1. Zn2SnO4 (P4122):W_Sn 12.5%, 1.5×10²¹ cm⁻³, periodic array of neutral dopants, at the undoped r2SCAN lattice, site symmetry 2: r2SCAN (remark: not checked against measurements) mean nearest-neighbour distance of tungsten 2.039 Å, shortest W nearest-neighbor distance 1.975 Å, max. W NN distance 2.082 Å, W displacement from the substitutional site 0.00 Å, total magnetization per dopant atom 1.81 μ_B, avg. NN bond length of the replaced host atom (undoped) 2.076 Å